## monoclinic BaHf4N6 (space group P2/m)
r2SCAN results
theoretical density: 9.36 g/cm3
energy relative to competing phases: -13 meV atom⁻¹
cohesive energy (E_coh): 6.89 eV per atom